Calculated properties

* BaSrMgSe3 [Pnma]: r2SCAN+rVV10 B0 43 GPa
* orthorhombic HoCd3 [Cmcm]: r²SCAN rigidity modulus 27.9 GPa, tensile modulus 73.2 GPa, Poisson's ratio ν 0.31, density 9.09 g/cm^3, incompressibility K 64.4 GPa, universal anisotropic index 1.3